Computed values

With PBE0-D3(BJ)//ωB97X-D3(BJ), we obtain for the gas-phase insertion reaction of SiCl2 with TaCl5 giving Ta(SiCl3)Cl4 (remark: the same calculation in ωB97M-V missed its lab check on transition metals' reaction enthalpies) an enthalpy change from reactants to products at 298 K of -125.1 kJ mol⁻¹.
With RPBE//PBE0-D3(BJ), we obtain for the gas-phase reaction Si3H8 → SiH3SiSiH3 + H2 (remark: not checked against measurements) a molar enthalpy of reaction at 298 K of 208.8 kJ mol⁻¹.
Calculations on the gas-phase reaction MoOCl4 → MoCl4 + O with RPBE//PBE0-D3(BJ) (remark: not checked against measurements) yield a molar enthalpy of reaction at 298 K of 494.9 kJ mol⁻¹.
With ωB97M-V//PBE0-D3(BJ) in PySCF, we obtain for the gas-phase reaction PH2(tBu) + HF → PH(tBu)F + H2 a reaction enthalpy change, ΔH_rxn (298 K) of -17.0 kJ mol⁻¹.
Calculations on the gas-phase reaction Ru(cymene) + Si(OH)(NH2)3 → RuH(OSi(NH2)3)(cymene) (second reactant: a molecular model of a silanol on nitride; surface modeled: silicon nitride; cymene: p-cymene) with PBE0-D3(BJ)//ωB97X-D3(BJ) (ωB97X-V for some structures) (remark: not checked against measurements) yield an enthalpy change from reactants to products at 298 K of -162.6 kJ mol⁻¹.
Calculations on the gas-phase reaction OCHNCO → HCO + NCO with CCSD(T)//PBE0-D3(BJ) (remark: not checked against measurements) yield a molar enthalpy of reaction at 298 K of 384.7 kJ mol⁻¹.
With r²SCAN-D4//PBE0-D3(BJ), we obtain for the gas-phase reaction Pt(CH2CHCH2)2 → PtH(CH2CHCH2) + CH2CCH2 (remark: not checked against measurements) a molar enthalpy of reaction at 298 K of 267.8 kJ mol⁻¹.
Calculations on the gas-phase reaction AlCl2(NHiPr) → AlHCl2 + HN=CMe2 with ωB97M-V//PBE0-D3(BJ) (remark: not checked against measurements) yield a reaction enthalpy change, ΔH_rxn (298 K) of 169.7 kJ mol⁻¹, a Gibbs free energy change of the reaction at 298 K and 1 bar of 118 kJ mol⁻¹, a Gibbs free energy change of the reaction at 500 K and 1 bar of 80 kJ mol⁻¹ and a Gibbs free energy change of the reaction at 700 K and 1 bar of 43 kJ mol⁻¹.
Calculations on the gas-phase reaction CrO2Cl2 + H2O → CrO2Cl(OH) + HCl with CCSD(T)//PBE0-D3(BJ) (remark: not checked against measurements; the program warned about an electronic state) yield a reaction enthalpy change, ΔH_rxn (298 K) of 16.8 kJ mol⁻¹.
Calculations on the gas-phase reaction HfEt4 + NH3 → HfEt3(NH2) + C2H6 with ωB97M-V//PBE0-D3(BJ) (remark: not checked against measurements) yield a reaction enthalpy change, ΔH_rxn (298 K) of -126.4 kJ mol⁻¹, a Gibbs free energy change of the reaction at 298 K and 1 bar of -129 kJ mol⁻¹, a Gibbs free energy change of the reaction at 500 K and 1 bar of -132 kJ mol⁻¹ and a Gibbs free energy change of the reaction at 700 K and 1 bar of -136 kJ mol⁻¹.
Calculations on the ligand redistribution SiBr4(g) + SiH2Cl2(g) → SiBr3Cl(g) + SiH2BrCl(g) with ωB97M-V//ωB97X-D3(BJ) (remark: not checked against measurements) yield an enthalpy change from reactants to products at 298 K of -0.7 kJ mol⁻¹, a ΔG of reaction at 100 °C and 1 bar of -7.9 kJ mol⁻¹, a ΔG of reaction at 200 °C and 1 bar of -10.1 kJ mol⁻¹, a ΔG of reaction at 300 °C and 1 bar of -12.2 kJ mol⁻¹ and a ΔG of reaction at 400 °C and 1 bar of -14.4 kJ mol⁻¹.
With ωB97M-V//ωB97X-D3(BJ), we obtain for the reaction TaBr5(g) + SiH4(g) → Ta(SiH3)Br4(g) + HBr(g) (remark: not checked against measurements) an enthalpy change from reactants to products at 298 K of 108.8 kJ mol⁻¹, a ΔG of reaction at 100 °C and 1 bar of 102.7 kJ mol⁻¹, a ΔG of reaction at 200 °C and 1 bar of 101.2 kJ mol⁻¹, a ΔG of reaction at 300 °C and 1 bar of 99.5 kJ mol⁻¹ and a ΔG of reaction at 400 °C and 1 bar of 97.8 kJ mol⁻¹.
Calculations on the gas-phase reaction RuF3 + SiH4 → RuHF2 + SiH3F with r²SCAN-D4//PBE0-D3(BJ) (remark: not checked against measurements) yield a reaction enthalpy change, ΔH_rxn (298 K) of -147.4 kJ mol⁻¹.
With ωB97M-V//ωB97X-D3(BJ), we obtain for the gas-phase protolysis WH2Cp2 + HCl → WH2CpCl + CpH (remark: this method missed its lab check on transition metals' reaction enthalpies) an enthalpy change from reactants to products at 298 K of 120.3 kJ mol⁻¹, a ΔG of reaction at 100 °C and 1 bar of 98.8 kJ mol⁻¹, a ΔG of reaction at 200 °C and 1 bar of 93.2 kJ mol⁻¹, a ΔG of reaction at 300 °C and 1 bar of 87.7 kJ mol⁻¹ and a ΔG of reaction at 400 °C and 1 bar of 82.3 kJ mol⁻¹.
With PBE0-D3(BJ)//ωB97X-D3(BJ), we obtain for the gas-phase oxidative addition Rh(acac)(CO) + SiH2Cl2 → Rh(SiH2Cl)(acac)Cl(CO) (acac: acetylacetonate) (remark: the same calculation in ωB97M-V missed its lab check on transition metals' reaction enthalpies) an enthalpy change from reactants to products at 298 K of -123.3 kJ mol⁻¹.
With ωB97M(2)//PBE0-D3(BJ), we obtain for the gas-phase reaction cyclo[C(CH3)(SiCl3)CHCHCHCH] → cyclo[C(CH2)CHCHCHCH] + SiHCl3 (remark: not checked against measurements) a molar enthalpy of reaction at 298 K of 138.4 kJ mol⁻¹.